Computed values

formula & system & theory & result \\
\hline
protonolysis reaction Ti(CH3O)F3(g) + CH3OH(g) → Ti(CH3O)2F2(g) + HF(g) & - & ωB97X-D3(BJ) & Ti-O distance (new bond, first product) 1.75 Å; BO_Mayer(Ti–O) of the new bond in product 1 1.01; first product's Hirshfeld charge on titanium 0.73 e; length of the newly formed H–F bond in the second product 0.93 Å; Mayer bond index for the H-F bond formed in the second product 0.97 \\
intermediate for Ti-O bond breaking in TiO2 wet etching by aqueous F⁻ (cluster model Ti(OH)3-OTi(OH)3) & 4 further explicit waters, etchant at 1 mol/L, a path on which the metal first binds the new group; at this point: with the bond whole and a new group other than water on the metal & B3LYP-D4/C-PCM & Ti(central)–O(leaving) bond length 1.988 Å; new Ti–F bond length 1.902 Å; new bond–leaving group bond angle 153 degrees \\